First-principles data

## O55P7Pb21TeV7 in R3
r2SCAN+rVV10 results
calculated band gap Eg: 2.5 eV